Simulation summary

Formula & System & Theory & Remark & Result \\
\hline
clean Si(001)-2×1, strained by −1.5% in its plane & reaction PH3(g) → PH2* + H* (dissociative adsorption) at the two atoms of one dimer (bare Si and bare Si), 2.29 nm² cell & RPBE//r2SCAN+rVV10 & r2SCAN+rVV10 missed its lab check on barriers & activation barrier from the adsorbed state 0.68 eV; E$_{TS}$ relative to separated reactants -0.01 eV; energy barrier of the reverse step 1.69 eV \\
amorphous SiO$_{2}$ surface with an OH density of 4.1 nm⁻² & reaction butanal → C4H8O* (in which the surface's O-Si bond parts), surface cell area 1.45 nm² & optB88-vdW//r2SCAN+rVV10 & r2SCAN+rVV10 missed its lab check on barriers; one patch of a glass that a learned potential made; the slab has a lower form & E$_{a}$ from the adsorbed state 1.96 eV; E$_{TS}$ relative to the separated reactants 0.60 eV \\